compound, case, method, remark, ¹⁷O quadrupolar coupling constant C_Q [MHz]
a-InZnO (In:Zn = 1:5), "O atom (bonded to 1 In and 3 Zn at 1.96 to 2.23 Å), defect-free, quenched sample 3", HSE06 on r2SCAN geometries, such values missed their lab check; a learned potential made the glass, -2.95